Computed values

## Ta(NtBu)(NEt2)3 adsorbed on chlorinated rutile TiO2(110), with 2.6 terminal Cl and 2.6 bridging Cl per nm², adsorbed as the whole molecule, 0.44 per square nanometre
RPBE-D3//r2SCAN+rVV10 results
remark: not checked against measurements; its spin isn't that in which it was relaxed; the gap nearly closes, so it's sensitive to the cell and method; depends on the slab's thickness
adsorption energy, defined as E(adsorbate/surface) − E(surface) − E(free adsorbate): -1.56 eV

## O₃ adsorbed on a (211) iridium surface already carrying 1.6 acetylacetonate groups per square nanometer, 1.82 nm² cell, acac: acetylacetonate
RPBE//rev-vdW-DF2 results
remark: the same calculation in rev-vdW-DF2 missed its lab check on clean surfaces; includes a transfer of charge that depends on the cell, and is probably overstated; an adsorbed state may be short-lived; only a state on top of the layer, and a chemisorbed one may have been missed; it may split as it lands; the layer has a lower arrangement that the search missed; the search may have missed a lower arrangement of the layer
energy of adsorption (negative = exothermic): -0.67 eV

## Al(C₂H₅)₃ on Al/Co-terminated CoAl(110) at an initial Al adatom coverage of 14.3 × 10¹⁴ cm⁻², supercell area of 0.91 nm²
r2SCAN+rVV10//rev-vdW-DF2 results
remark: the same calculation in rev-vdW-DF2 missed its lab check on clean surfaces; an adsorbed state may be short-lived; it may split as it lands; the slab's lower magnetic state isn't used
energy of adsorption (negative = exothermic): -1.78 eV
change in adsorption energy relative to the clean surface (positive = weaker binding): 0.11 eV

## CH₃* on acac-precovered NiAl(110) (mixed Al–Ni termination, 2.4 acac ligands/nm²), 1.64 nm² cell, acac: acetylacetonate
RPBE//rev-vdW-DF2 results
remark: the same calculation in rev-vdW-DF2 missed its lab check on clean surfaces
energy of adsorption (negative = exothermic): -0.96 eV